{"formula": "Au2 Ba1 Ca1 Mg1", "sg": "I-4m2, No. 119", "case": "neutral Ca vacancy (VCa), 25 atoms per supercell", "xc": "DFT-LDA", "density of states within about 0.4 eV of the Fermi level [states/eV per atom]": 0.578}
{"formula": "Bi2 S2 Se1", "sg": "R-3m, No. 166", "xc": "r²SCAN+D3(BJ)", "volume [Å³ per atom]": 27.1}
{"formula": "In1 Sn2 Zr1", "sg": "P4/mmm, No. 123", "case": "(110) surface plane, d_slab = 8.2 Å", "xc": "mBEEF", "remark": "doubtful", "density of states within about 0.2 eV of the Fermi level [states/eV per atom]": 0.568}
{"formula": "Co3 Ru2", "sg": "Immm, No. 71", "xc": "GGA-PBEsol", "volume [Å³ per atom]": 11.7}